We ran optB88-vdW//rev-vdW-DF2 on the reaction Mo((CH3)3CN)2Cl2* + Al* → Mo((CH3)3CN)2Cl* + AlCl* on Mo(110) precovered with 14.3 Al per nm² (A = 1.75 nm²) (remark: the same calculation in rev-vdW-DF2 missed its lab check on clean surfaces' barriers; an adsorbed state may be short-lived; it may split as it lands) and found that its activation barrier with respect to the separately adsorbed reactants is 0.39 eV.
When MoCl4* + H* → MoCl3* + HCl* over the Mo/Si-terminated (110) face of tetragonal MoSi2 is calculated with RPBE//rev-vdW-DF2 (remark: the path's real top is probably higher; only an estimate, as no saddle converged), the activation barrier with respect to the separately adsorbed reactants is 1.37 eV.
When the Si2H6* + Cl* → SiH3SiH2* + HCl* step on the (111) surface of NiSi, Ni/Si-terminated and precovered with 6.9 Cl per nm² (A = 1.16 nm²) is calculated with RPBE//rev-vdW-DF2 (remark: the layer rearranges into a higher form than its reference, and a lower one may exist; the surface itself rearranges), the activation barrier with respect to the separately adsorbed reactants is 1.38 eV.
When the surface reaction CH2CH* + O* ⟶ CH2C* + OH* on the Ir(100) slab is calculated with RPBE//rev-vdW-DF2, the activation barrier with respect to the separately adsorbed reactants is 0.75 eV.